Calculated properties

r2SCAN+D3(BJ) predicts that Bi4SeS2 (R-3m) has an a of 4.204 angstrom and a unit-cell edge length c of 39.98 angstrom.
r²SCAN gives the (10-10) facet of RbFeMo2O8 (rubidium iron molybdate) (P-3, trigonal) (4.9 Å thick film) (remark: not the ground state) a maximum local spin moment of 3.996 Bohr magnetons.
CAM-B3LYP predicts that Pb2Sn2SeS3 (Cmmm) has an atomic volume of 28 Å^3/atom.
r²SCAN predicts that SnSi8C (P1, triclinic) has a calculated electronic gap between occupied and empty levels of 0.000 eV.
LDA predicts that Al substituting for Ga in Ga6Ge5 (R-3c) (1 in 36) (remark: doubtful: it includes the strain energy of another functional's geometry) has a substitutional energy of 0.0 eV.
HSE gives the (11-20) surface of SnTe2 (P-3m1) (10.7 Å film) a work function Φ of 4.9 eV.
HSE gives Pt substituting for Ir (next to 6 Gd and 3 In) in GdIrIn (P31m) (1 in 9) an electronic DOS in a window of about ±0.4 eV centered on the Fermi energy of 0.529 states/eV per atom, a spin polarisation in the vicinity of the Fermi level of 11.02 %, a total spin magnetic moment of the cell of 64.77 Bohr magnetons and a maximum local spin moment of 7.132 Bohr magnetons.
rVV10 predicts that PbGe3Se4 (Pm, monoclinic) has an average nearest-neighbor distance around Ge (CN = 3) of 2.625 angstrom and an average nearest-neighbor distance around Pb (CN = 3) of 2.837 angstrom.
mBEEF gives Cu-site Te (site 1 of 2) in Cu3PS4 (copper thiophosphate) (Pmn2_1, orthorhombic) (1 out of 12) (remark: doubtful: it includes the strain energy of another functional's geometry) a substitutional energy of 3.0 eV.
HISS gives a (101)-oriented K3OBr surface (P4/mbm, tetragonal) (10.6 Å thick film) a calculated lowest direct bandgap of 1.894 eV.
HSE predicts that a (100)-oriented IrPdZnSn surface (I-4m2, tetragonal) (10.3 Å thick film) (remark: doubtful) has a work function Φ of 4.5 eV.
r2SCAN+SOC gives a (11-20)-oriented Mo2AlC surface (R3m, rhombohedral) (9.0 Å thick film) an electronic DOS in a window of about ±0.2 eV centered on the Fermi energy of 0.710 states/eV per atom.